Calculated properties

trigonal VSn2S5Se [P3m1] | r2SCAN+D3(BJ) | formation energy per atom -0.68 eV per atom
tetragonal InAuSb2 [P-4m2] | PBEsol | frequency of the lowest Γ-point optical mode (negative values denote imaginary frequencies) 17.05 cm-1